| formula | symmetry | functional | net magnetization [μB/atom] |
|---|---|---|---|
| hexagonal ruthenium iridium boride Ru2Ir3B3 | No. 187 | r2SCAN | 0.11 |
| LiCuZn4In2Te8 | P-42m | r2SCAN+rVV10 | 0.00 |
| ThAgPO | C2/m | r2SCAN | 0.00 |
| rhombohedral yttrium germanide YGe3 | No. 166 | r2SCAN | 0.00 |